Computed values

- amorphous HfO2 with 6.7 F atoms/nm², surface F atom (bonded to Hf; accepting an H bond from O; 1.6 Å below the adsorbate-free surface's top heavy atom) beside intact adsorbed EtOH, θ = 0.84 nm⁻²: r2SCAN on r2SCAN+rVV10 geometries (remark: one small patch, and a learned potential made the glass; the surface is metastable, as it has a lower form; a bond of the surface opens) net Bader charge of the fluorine atom in the ground state -0.76 e, final-state partial charge on F from Bader analysis, including the charge of the core hole 0.01 e